Formula & System & Theory & Remark & Wave number (harmonic) [cm^-1] \\
\hline
H-covered Si(001)-2×1 & band of the wag of SiH2 bonded to two Si (one mode per cell) at the reacting site before the step H* + H* → H2(g) (with both atoms from the first of two neighbouring top atoms that aren't dimerised (SiH-H and GeH-H); each site atom also has an outer H), 2.4 nm² cell & GGA-PBEsol & - & 617 \\
amorphous SiO2 surface carrying 4.1 × 10¹⁴ OH/cm² & band of the bend of OH bonded to Si (mixed with the Si-O stretch of OH bonded to Si; motion of the slab's own bonds; the lower in wavenumber of 2 such; one mode per cell) at the reacting site before the step O-H* + O-SiH3* → (O)2SiH2* + H2 (earlier: SiH3(NiPr2) binds at O-H and loses NiPr2 as HNiPr2), 1.5 nm² per periodic cell & rev-vdW-DF2 & such values missed their lab check in r2SCAN+rVV10; one small patch, and a learned potential made the glass & 1033 \\